First-principles data

Within r2SCAN+SOC, Sn₃CuAu₂(110) surface [Cmcm] (8.3-Å-thick slab) is found to have a work function of 4.50 eV. Within HISS, AlHf₄C₂Se(112̄0) surface [P6̄m2] (8.3-Å-thick slab) is found to have a work function of 3.44 eV.